Calculated properties

| Crystal | System | Theory | Remark | Outward normal displacement of Zn at t = 14.52 fs [angstrom] | Outward normal displacement of Zn at t = 29.77 fs [angstrom] | Outward normal displacement of Zn at t = 45.56 fs [angstrom] | Outward normal displacement of Zn at t = 65.9 fs [angstrom] | Outward normal displacement of Zn at t = 94.42 fs [angstrom] | Outward normal displacement of Zn at t = 127.39 fs [angstrom] |
|---|---|---|---|---|---|---|---|---|---|
| unterminated wurtzite-phase ZnO(10-10) | recoil ejection of Zn from the surface, Zn recoil of 10.81 eV, one trajectory, polar 50° from the outward normal, azimuth random among open directions, Zn 0.34 Å below the topmost atom with 3 bonds to surface O atoms, 1.34 nm² cell, 0 K | r²SCAN molecular dynamics | may be off, as the trajectory didn't conserve energy well | 0.53 | 1.05 | 1.51 | 2.01 | 2.54 | 3.01 |